Calculated properties

gaseous HfF2(NH3)⁺, doublet, cation of: amminedifluorohafnium by ωB97X-D3(BJ) => Hirshfeld atomic charge of Hf 1.02 e, charge on each fluorine atom by Hirshfeld partitioning -0.22 e, Hirshfeld charge of the ammine ligand 0.43 e, integrated spin density on the Hf atom (Hirshfeld partitioning) 0.95, Hirshfeld spin population ρ$_{spin}$ of each F 0.01, Hirshfeld spin population on coordinated ammonia 0.03
clean RuAl(110) slab, surface Ru atom (bonded to 6 Al and 4 Ru, and to Si and Br of the adsorbate; 0.2 Å above the adsorbate-free surface's top heavy atom) beside reacted SiBr4 (split into BrSi (on Ru), 2 × Br (on Al and Ru) and Br (on Ru)), coverage 1.00 × 10¹⁴ cm⁻² by r2SCAN ΔSCF on r2SCAN+rVV10 geometries (remark: its lab check passed, but had no case like this; other products may be lower) => Ru 3d5/2 core-level shift with respect to the substrate line 0.41 eV, Ru 3d5/2 CLS in the initial-state approximation, relative to the substrate peak 0.38 eV, Ru 3d5/2 core-level shift from the substrate line (final-state part only) 0.03 eV
a-In–Ga–Zn–O with cation ratio In:Ga:Zn = 1:1:4, Zn atom (neighbours O at 1.97, 2.01, 2.03 and 2.12 Å; nearest metal Zn at 2.90 Å; 2.29 Å from the defect) at an O vacancy (charge +1; the missing O was bonded to 2 In and 2 Zn; nearest metals In at 1.7 Å, Zn at 2.0 Å, Zn at 2.3 Å, Ga at 3.0 Å and In at 3.1 Å) by LAK on r2SCAN geometries (remark: not checked against measurements; a learned potential made the glass; the isotropic part lacks core polarization; this form is never the stable one in HSE06) => ⁶⁷Zn isotropic hf coupling 33.0 MHz, principal ⁶⁷Zn hyperfine coupling constant of smallest magnitude 29.5 MHz, intermediate-magnitude principal component of the zinc-67 hyperfine interaction 31.7 MHz, principal ⁶⁷Zn hyperfine coupling constant of largest magnitude 37.8 MHz
TiN (100), bare, reaction [C6H5N]H* + HfCl4 → [C6H5N]HfCl3* + HCl at a full inhibitor layer of aniline (bound by aniline → C6H6N* + ½ H2; 4.5 per nm²), less one molecule per cell,, simulation cell cross-section 1.78 nm² by r2SCAN+rVV10 (remark: not checked against measurements) => overall reaction energy, separated reactants to separated products 0.96 eV
Si$_{3}$N$_{4}$-on-silicon system with (001) substrate orientation, Si atom (bonded to 1 H at 1.70 Å and 4 Si at 2.34 to 2.51 Å; bonded to the added H; 9.1 Å into the Si from the interface) at interstitial H (charge -1; 8.1 Å into the Si from the interface) in a stack by r2SCAN ΔSCF on HSE06 geometries (remark: atoms' shifts narrowly missed their lab check; one small model of the interface; the frozen core made Si's shifts 12% too large in test molecules) => BE(Si 2p) − mean BE(Si 2p inside defect-free Si) -0.45 eV
clean α-Al$_{2}$O$_{3}$(0001), Cl atom (in Cl4Mo; bonded to Mo; one of 2 alike) of the adsorbed product of the step MoCl5 → MoCl4* + Cl*, coverage 0.73 × 10¹⁴ cm⁻² by r2SCAN ΔSCF on r2SCAN+rVV10 geometries (remark: its lab check passed, but had no case like this; the product may have lower forms) => Cl 2p3/2 binding energy (referenced to the vacuum level of the adsorbate-free surface, calibrated to one measured line) 203.19 eV
a-In–Ga–Zn–O with cation ratio In:Ga:Zn = 5:1:6, Zn atom (bonded to 5 O; 2.81 Å from the defect) at an O vacancy holding one H (charge -1; as H on metal; the missing O was bonded to 1 In and 3 Zn; nearest metals Zn at 1.6 Å, Zn at 1.8 Å, In at 2.0 Å, Zn at 2.2 Å and Zn at 3.1 Å) by r²SCAN (remark: not checked against measurements; a learned potential made the glass; it may ionize in a larger cell; metals trap two of the electrons, and in HSE06 such forms are almost never as stable as charge +1; without the cell's charged background, about 0.2 eV higher per unit of positive charge; with the core hole its sign may differ) => ΔE$_{B}$(Zn 1s, initial state) with respect to the pristine-film Zn average -0.25 eV, change in the atom's initial-state Zn 1s binding energy on introducing the defect 0.06 eV
t-Hf$_{0.5}$Zr$_{0.5}$O$_{2}$:Mg (P42/nmc) with 6.25% Mg on the cation sublattice and 3.12% charge-compensating V_O on the O sublattice, zero stress, one Hf$_{15}$Zr$_{15}$Mg$_{2}$O$_{62}$ special quasirandom structure (SQS) by r²SCAN (remark: not checked against measurements) => shortest axis of the pseudocubic unit cell 5.089 Å, b$_{pc}$ (a$_{pc}$ ≤ b$_{pc}$ ≤ c$_{pc}$) 5.089 Å, longest edge of the pseudocubic cell 5.169 Å
low-density amorphous InGaZnO$_{4}$ (5.24 g/cm³), O atom (bonded to 3 In and 1 Zn at 2.03 to 2.26 Å), non-defective cell, melt-quench realization 5 by r²SCAN (remark: such values missed their lab check; a learned potential made the glass) => ¹⁷O QCC (C_Q) -2.59 MHz, electric-field-gradient (EFG) asymmetry η 0.80
amorphous InGaO_x (In/Ga = 3/1), In atom (bonded to 5 O; to 6 O without the defect; 3.42 Å from the defect) at an O vacancy (charge +2; the missing O was bonded to 4 In; nearest metals In at 2.0 Å, In at 2.2 Å, In at 2.3 Å, In at 3.0 Å and Ga at 3.2 Å) by LAK on r2SCAN geometries (remark: such values missed their lab check, which had only other elements; a learned potential made the glass) => ¹¹⁵In C_Q 161 MHz
bare monoclinic WO3(001), ordered monolayer of the carboxylic acid C7H6O2 (R-COOH → RCOO* + H*, R = phenyl, H* on a surface anion) by r2SCAN+rVV10 on rev-vdW-DF2 geometries (remark: this kind of calculation missed its lab check; at one density or more, protons moved, so the layer isn't quite the equation's product) => packing density with the lower energy per molecule (1.84 vs. 3.69) 3.69 molecules/nm²
gas-phase reaction PMe3 + HF → PMe2F + CH4 by CCSD(T)//PBE0-D3(BJ) (remark: not checked against measurements; the barrier from the reactants' complex may be much higher) => single-step enthalpy barrier at 298 K from separated reactants 258.1 kJ mol⁻¹
Co(iPr-dad) adsorbed on Al/Co-terminated CoAl(110), iPr-dad: 1,4-diisopropyl-1,4-diazabutadiene by rev-vdW-DF2 => closest Co(ads)–Al(surf) contact 2.30 Å, shortest cobalt-cobalt bond from adsorbate to surface 2.42 Å, closest N(ads)–Co(surf) contact 1.94 Å, closest C(ads)–Co(surf) contact 2.09 Å, longest C-C bond length in the adsorbate 1.53 Å, d(Co–N) in the adsorbate 1.90 Å
H scission step SiH$_{3}$OC(CH$_{3}$)(CHC(CH$_{3}$)(O))* → SiH$_{2}$OC(CH$_{3}$)(CHC(CH$_{3}$)(O))* + H* on the (211) facet of Rh by r2SCAN+rVV10//rev-vdW-DF2 (remark: not checked against measurements; a lower, chelated state may have been missed; the slab's lower magnetic state isn't used) => energy of reaction with all species adsorbed separately -2.23 eV
gaseous Ge(NHMe)(NEtMe), name: (ethylmethylamido)(methylamido)germanium by ωB97M-V//ωB97X-D3(BJ) (remark: not checked against measurements) => VIE 7.93 eV, IE_ad 7.45 eV
gas-phase reaction AlH(CH$_{3}$)$_{2}$ + N$_{2}$H$_{4}$ → AlH(NH$_{2}$NH)(CH$_{3}$) + CH$_{4}$ by r2SCAN-D4//ωB97X-D3(BJ) => enthalpy of reaction at 298 K -112.3 kJ mol⁻¹